Computed values

crystalline SiO2 in the α-cristobalite form, (101) face, with 4.9 F atoms/nm², ligand transfer F* + Zn(CH3)2 → CH3* + ZnF(CH3), which hands CH3 to a top Si atom (originally bonded to 3 O and 1 F), cell area 1.63 nm² by transition-state theory on RPBE//r2SCAN+rVV10 (remark: r2SCAN+rVV10 missed its lab check on barriers) => log10 of the rate of crossing the barrier in s⁻¹ (from the gas at 1 Torr, per free site, 150 °C) -20.9, log10 of the rate of crossing the barrier in s⁻¹ (from the gas at 1 Torr, per free site, 250 °C) -16.7, log10 of the rate of crossing the barrier in s⁻¹ (from the gas at 1 Torr, per free site, 350 °C) -13.9
Si0.5Ge0.5(100)-2×1 capped with one F per dimer atom, etch step (*Ge)2(*SiF)GeF + HF(g) → (*Ge)(*SiF)GeF2 + *GeH (HF breaking the Ge-Ge back bond), cell area 1.22 nm² by transition-state theory on r2SCAN+rVV10 (remark: this method missed its lab check on barriers; one random arrangement of the alloy) => log10 of the rate of crossing the barrier in s⁻¹ (from the gas at 1 Torr, per free site, 25 °C) -14.7, log10 of the rate of crossing the barrier in s⁻¹ (from the gas at 1 Torr, per free site, 250 °C) -7.2, log10 of the rate of crossing the barrier in s⁻¹ (from the gas at 1 Torr, per free site, 600 °C) -3.1, log10 of the rate constant of crossing the barrier in s⁻¹ (from the adsorbed state, 25 °C) -13.9, log10 of the rate constant of crossing the barrier in s⁻¹ (from the adsorbed state, 250 °C) -2.6, log10 of the rate constant of crossing the barrier in s⁻¹ (from the adsorbed state, 600 °C) 3.5
chlorine-terminated Ge(111) surface, reaction GeH2(g) + Cl* → GeH2Cl* (insertion in a surface bond) at a surface Ge atom, surface supercell of 1.25 nm² by transition-state theory on rev-vdW-DF2//r2SCAN+rVV10 (remark: not checked against measurements; other bonds change too; the saddle may be that of another motion) => log10 of the rate of crossing the barrier in s⁻¹ (from the gas at 1 Torr, per free site, 300 °C) 4.7, log10 of the rate of crossing the barrier in s⁻¹ (from the gas at 1 Torr, per free site, 400 °C) 4.2, log10 of the rate of crossing the barrier in s⁻¹ (from the gas at 1 Torr, per free site, 500 °C) 3.8, log10 of the rate constant of crossing the barrier in s⁻¹ (from the adsorbed state, 300 °C) 8.9, log10 of the rate constant of crossing the barrier in s⁻¹ (from the adsorbed state, 400 °C) 9.5, log10 of the rate constant of crossing the barrier in s⁻¹ (from the adsorbed state, 500 °C) 9.9
otherwise hydrogen-covered silicon (001)-(2×1) surface with SB steps in the rebonded configuration, reaction SiH2Cl2(g) → SiHCl2* + H* (dissociative adsorption) at two neighbouring rebonded atoms at a step's foot (bare Si and bare Si), surface supercell of 4.73 nm² by transition-state theory on HSE06-D3(BJ)//r2SCAN+rVV10 (remark: r2SCAN+rVV10 missed its lab check on barriers; a barrierless path may exist) => log10 of the rate of crossing the barrier in s⁻¹ (from the gas at 1 Torr, per free site, 600 °C) 4.6, log10 of the rate of crossing the barrier in s⁻¹ (from the gas at 1 Torr, per free site, 800 °C) 4.2, log10 of the rate of crossing the barrier in s⁻¹ (from the gas at 1 Torr, per free site, 1000 °C) 3.9
amorphous Si3N4 slab bearing 4.3 NH2 and 4.3 NH per square nanometer of surface, etch step (*N)3Si(OH) + H2O(g) → (*N)2Si(OH)2 + *NH (H2O breaking the Si-N back bond, with a neighbouring group of the surface as the proton's relay), 1.16 nm² slab cell, reaction at the Si with starting bonds of 1.65 Å to O and 1.74, 1.75 and 1.77 Å to N, of which the 1.75 Å one is cleaved by transition-state theory on RPBE//r2SCAN+rVV10 (remark: r2SCAN+rVV10 missed its lab check on barriers; its edge-sharing tetrahedra may be unusually reactive; one patch of a glass that a learned potential made; one site of one small amorphous model; the surface is metastable, as it has a lower form) => log10 of the rate of crossing the barrier in s⁻¹ (from the gas at 1 Torr, per free site, 25 °C) -35.1, log10 of the rate of crossing the barrier in s⁻¹ (from the gas at 1 Torr, per free site, 250 °C) -19.3, log10 of the rate of crossing the barrier in s⁻¹ (from the gas at 1 Torr, per free site, 600 °C) -10.8
c(4×4)β reconstruction of clean GaAs(001), reaction HCl(g) → Cl* + H* (dissociative adsorption) at the two atoms of one dimer (bare As and bare As), middle dimer in its block, cell area 1.28 nm² by transition-state theory on r2SCAN+rVV10 (remark: this method missed its lab check on barriers) => log10 of the rate of crossing the barrier in s⁻¹ (from the gas at 1 Torr, per free site, 400 °C) -2.2, log10 of the rate of crossing the barrier in s⁻¹ (from the gas at 1 Torr, per free site, 550 °C) -1.2, log10 of the rate of crossing the barrier in s⁻¹ (from the gas at 1 Torr, per free site, 700 °C) -0.5